First-principles data

Formula  Symmetry  System  Functional  Formation enthalpy [eV]
Ga$_2$Al$_4$As$_3$Sb$_3$  Pm  neutral missing As atom (site 2 of 3), 24-atom supercell, elemental reference states  DFT-PBEsol  3.2